Simulation summary

The (110) surface plane of ordered Na0.5Li0.5Cl (P4/mmm) (5.4 Å thick) was studied in PBEsol, where its electron affinity equals 1.54 eV.